Simulation summary

With r²SCAN, we obtain for Cu4MoO5 [C2/m] an energy of formation of -1.11 eV/atom.
With r²SCAN, we obtain for V2Cr3Si [P42/mmc] an energy of formation of -0.15 eV/atom.
Calculations on Pd9Te [Cmmm] with r²SCAN yield an energy of formation of -0.09 eV/atom.
With r²SCAN, we obtain for Rh3F4 [P-1] an energy of formation of -1.28 eV/atom.
With r2SCAN+rVV10, we obtain for WP2Se7 [C2] an energy of formation of -0.08 eV/atom.
With r2SCAN+U, we obtain for Mg3Pd5Ti3O19 [P-1] an energy of formation of -1.86 eV/atom.
Calculations on VSn2 [Fddd] with GGA-PBEsol yield an energy of formation of -0.11 eV/atom.
Calculations on Ni2BeSi2 [P-3m1] with r²SCAN yield an energy of formation of -0.47 eV/atom.
Calculations on SmBe2ScS5 [Amm2] with r2SCAN+rVV10 yield an energy of formation of -1.77 eV/atom.
With r²SCAN, we obtain for Cu3RuO4 [C2/m] an energy of formation of -0.80 eV/atom.
Calculations on VNiSi2 [Pnnm] with r²SCAN yield an energy of formation of -0.47 eV/atom.
Calculations on ZrCoSi [P4/nmm] with r²SCAN yield an energy of formation of -0.80 eV/atom.
Calculations on AgGaNb2S5 [P21/m] with r2SCAN+rVV10 yield an energy of formation of -1.00 eV/atom.
With r²SCAN, we obtain for Cs2TlInO4 [I-4] an energy of formation of -1.37 eV/atom.
With r²SCAN, we obtain for CdTlAs [Pnma] an energy of formation of -0.14 eV/atom.
With r2SCAN+U, we obtain for CrSbO4 [Pna21] an energy of formation of -1.96 eV/atom.
Calculations on ZrNb2O5 [P-1] with r²SCAN yield an energy of formation of -2.97 eV/atom.
Calculations on VPdGe [I-4m2] with r²SCAN yield an energy of formation of -0.19 eV/atom.
With r2SCAN+rVV10, we obtain for Cu4SnO4 [P1] an energy of formation of -0.93 eV/atom.
Calculations on LaVF7 [P-1] with r2SCAN+U+rVV10 yield an energy of formation of -3.67 eV/atom.
Calculations on K5Sr3Nb4Mo4O24 [C2] with GGA-PBEsol yield an energy of formation of -2.53 eV/atom.
With r²SCAN, we obtain for Ni5Zn [P-62m] an energy of formation of -0.03 eV/atom.
Calculations on LiBeSb [F-43m] with r²SCAN yield an energy of formation of -0.24 eV/atom.
With r2SCAN+rVV10, we obtain for ZrWO5 [P-1] an energy of formation of -2.94 eV/atom.